MgTaNi2 (P4/mmm, No. 123), (110) face, slab thickness = 6.5 Å by r2SCAN+rVV10 → surface energy per unit area 2.01 J m⁻²
Sc2ZrPd (P4/mmm, No. 123), (110) face, slab thickness = 7.0 Å by SevenNet-0 (machine-learned potential) → surface energy per unit area 1.04 J m⁻²
Pt4Cu (I4/m, No. 87), (101) face, slab thickness = 9.8 Å by DFT-r2SCAN → surface energy per unit area 2.23 J m⁻²
V2TiO5 (Cmcm, No. 63), (001) face, slab thickness = 14.6 Å by r2SCAN+D3(BJ)-ATM (remark: doubtful: it includes the strain energy of another functional's geometry) → surface energy per unit area 1.35 J m⁻²
ZrCoGe (P4/nmm, No. 129), (100) face, slab thickness = 7.6 Å by DFT-r2SCAN → surface energy per unit area 2.13 J m⁻²
ScS (scandium monosulfide) (P63/mmc, No. 194), (11-20) face, slab thickness = 9.0 Å by BEEF-vdW (remark: doubtful: it includes the strain energy of another functional's geometry) → surface energy per unit area 1.11 J m⁻²
La3AuAg3 (Imm2, No. 44), (100) face, slab thickness = 7.4 Å by MACE-MPA-0 (machine-learned potential) → surface energy per unit area 0.75 J m⁻²
YbAuIn (P-62m, No. 189), (10-10) face, slab thickness = 6.7 Å by DFT-r2SCAN → surface energy per unit area 1.06 J m⁻²
Fe4CoAl2 (R-3m), (0001) surface, 17.3 Å film by DFT-PBEsol → surface energy per unit area 3.18 J m⁻²
W3Mo4 (C2/m, No. 12), (110) face, slab thickness = 4.3 Å by DFT-r2SCAN → surface energy per unit area 3.25 J m⁻²
LaCoO3 (lanthanum cobaltite) (Pnma, No. 62), (100) face, slab thickness = 10.6 Å by MACE-MPA-0 (machine-learned potential) → surface energy per unit area 0.83 J m⁻²
OsGa2 (Fddd, No. 70), (001) face, slab thickness = 6.5 Å by PET-MAD-S 1.6 (machine-learned potential) → surface energy per unit area 2.06 J m⁻²